Simulation summary

Task: estimate the RPBE-D3(0) on r2SCAN+rVV10 geometries result for a lone Se atom on a substrate-free monolayer of hexagonal BN with one vacant N site (at the saddle point for crossing the sheet, with one of the relaxed defect's two inequivalent sides defined as upper).
Answer: total magnetic moment μ_tot (spin contribution) 1 μ_B

Q: What does PBE0-D3(BJ)//ωB97X-D3(BJ) give for the gas-phase oxygen transfer PtCl2(CO) + N2O → PtOCl2(CO) + N2 (remark: the same calculation in ωB97M-V missed its lab check on activation energies; strong spin-orbit coupling is left out)?
A: The enthalpy of the transition state at 298 K relative to the separated reactants for step 1 of 2 on the triplet pathway is 186.2 kJ mol⁻¹.